Simulation summary

Crystal; Symmetry; Case; Method; Remark; Result
B8 barium oxide; -; -1.2% uniaxial strain parallel to [1-100]; HSE06 hybrid DFT; -; mean atomic volume 20.3 Å³/atom
Y3ScAs3S; Amm2; -; r2SCAN meta-GGA; -; mean atomic volume 22.9 Å³/atom
MgY2HfO6; R-3; -; LAK; -; computed min. direct gap 5.361 eV
ZnInAsS; R3m; -; HSE06 hybrid DFT; -; computed energy gap 0.91 eV
CaMnS2O8; C2/m; -; PBEsol+DMFT; -; computed energy gap 6.20 eV
ScInGa2N4; Cm; -; PBE0; -; computed energy gap 3.12 eV
Rb5KO2Te; P4/mmm; -; HSE06 hybrid DFT; -; mean atomic volume 38.4 Å³/atom
Zn2Sb2O7; C2/c; -; SevenNet-0 (machine-learned potential); without LO-TO splitting; highest optical phonon frequency at Γ 839 cm⁻¹
RbZnP; P63/mmc; -; TM; -; mean atomic volume 25.4 Å³/atom
SrSbH; R3m; -; rMGGAC; -; computed min. direct gap 2.034 eV
AgCu2InSe4; I-42m; on the lattice of AgCd2InSe4; DFT (PBEsol); -; computed energy gap 0.00 eV
NaLiSe; F-43m; -; DFT-LDA; -; computed energy gap 2.38 eV